DFT results

| Formula | Space group | System | Theory | Formation energy from the elements [eV atom⁻¹] | measured |
|---|---|---|---|---|---|
| monoclinic Pb₅Sn(CO₃)₆ | Cm | - | r²SCAN | -1.45 | - |
| tetragonal BaSr₃Cu₈O₁₆ | P-4 | - | r²SCAN | -1.45 | - |
| orthorhombic BiI₃ | Imm2 | - | r2SCAN+rVV10 | -0.45 | BiI3 (AsI3 type, R-3): formation enthalpy -0.39 eV/atom (298 K) |
| hexagonal ThPtGe | P6₃mc | - | r²SCAN | -1.20 | - |
| CaHBr | P4/nmm | - | r²SCAN | -1.53 | - |
| Sc5Mo4Ru6 | I4/mmm | - | PBEsol | -0.33 | - |
| tetragonal LuZrGe | P4/nmm | - | r²SCAN | -0.77 | - |
| NaBaAu2Sb2 | P-3m1 | - | r2SCAN+rVV10 | -0.69 | - |
| Hg3SiTe2F6 | P-3m1 | no spin | r²SCAN | -2.02 | - |
| orthorhombic CsCdIn₂ | Cmcm | - | r2SCAN+rVV10 | -0.07 | - |
| antiperovskite Ca₃SnN | - | - | r2SCAN+rVV10 | -0.99 | - |
| AgCu2NbSe4 | P-42m | - | r²SCAN | -0.58 | - |
| triclinic Lu₂Zr₃O₉ | P-1 | - | r²SCAN | -3.78 | - |
| monoclinic Ge₂HBr·2H₂O | Cm | - | r2SCAN+rVV10 | -0.68 | - |
| hexagonal RhTe | P6₃/mmc | - | r²SCAN | -0.34 | - |
| tetragonal CaSmAlO₄ | I4mm | - | r²SCAN | -3.50 | - |
| hexagonal Li₃Ni₂Cu₃ | P-62m | - | r²SCAN | 0.01 | - |
| monoclinic ThBC₂P | C2 | - | r²SCAN | -0.60 | - |
| rhombohedral Ba₂La₂N₃Br | R-3m | - | r2SCAN+rVV10 | -1.50 | - |
| tetragonal CsLuF₄ | P4/nmm | - | r²SCAN | -3.90 | - |
| tetragonal YbMgBi₂ | P4/nmm | - | r²SCAN | -0.60 | - |
| hexagonal CaNi₂Al₃ | P6/mmm | - | r2SCAN+rVV10 | -0.47 | - |
| triclinic Bi₃Te₂Cl₁₀ | P-1 | - | r2SCAN+rVV10 | -1.04 | - |
| 3R-Ta₂CS₂ | - | - | r2SCAN+rVV10 | -1.08 | - |